A Tc_Sn center in rutile SnO₂ (space group P4₂/mnm, #136) (charge +1, spin 1, about C2h symmetry, nucleus: Sn with 6 O at 2.05 to 2.14 Å, 3.73 Å from the atom with the most spin, mean of 4 alike) was studied in HSE06 hybrid DFT (remark: the isotropic part lacks core polarization), where its isotropic ¹¹⁹Sn hyperfine coupling a equals -35.0 MHz and its axial ¹¹⁹Sn hyperfine coupling b (A∥ = a + 2b) equals -2.78 MHz.